Simulation summary

At the r2SCAN+rVV10, with independent particles level, YPt2CdBi2 (space group I-42d) shows a k (film, λ = 248 nm) of 2.04 and a film refractive index at 248 nm of 2.26.